Computed values

HSE06-D3(BJ)//r²SCAN+rVV10 run on amorphous SiO2 with 4.1 OH per nm², reaction O-H* + HfCl4 → O-HfCl3* + HCl at a full inhibitor layer of (3-aminopropyl)triethoxysilane (bound by APTES + H* → SiC7H18NO2* + C2H6O; 1.4 per nm²), 1.45 nm² cell (remark: not checked against measurements; from a constrained structure, not a true saddle; one patch of a glass that a learned potential made; the products lie above the transition state; the slab has a lower form) finished: transition-state energy referenced to the reactants at infinite separation = -0.82 eV, transition-state destabilization by the inhibitor (positive if raised), inhibited minus uninhibited surface at their respective best sites = -0.08 eV